r2SCAN+rVV10 gives Ba2NbSi2(130) [Ibam, orthorhombic] an E_vac − EF of 1.8 eV. r2SCAN gives the (110) surface of TiW3 [Fm-3m] an E_vac − EF of 4.8 eV.